1. HfSnGeSiO8 (C2, monoclinic): DFT-PBE (remark: doubtful: it includes the strain energy of another functional's geometry) energy relative to the composition-weighted average of Sn2GeSiO8 and Hf2GeSiO8 in their C2 forms 12.28 meV/atom